Crystal, Space group, System, Theory, Result
rhombohedral Sc5Zr3N8, R-3m, -, isotropic Eliashberg theory in r2SCAN, superconducting critical temperature Tc from the isotropic Eliashberg equations 0.4 K
tetragonal ordered Ga0.5Al0.5Sb, P-4m2, "temperature: 300, bands: hse06, carriers: electrons, doping: 19", phonons at Γ and the response to a field (r2SCAN+rVV10), AMSET input static dielectric constant ε0 13.5; effective energy of the polar optical phonons 31 meV
Sr3PbO4, Pm-3m, (110) surface, r2SCAN meta-GGA, surface energy per unit area 0.7 J/m²
beta-B2O3, Cmc2_1, "temperature: 300, bands: hse06, carriers: electrons, doping: 19", "strained cells' levels (r2SCAN, without spin-orbit coupling)", deformation potential Ξ of the conduction band 9.9 eV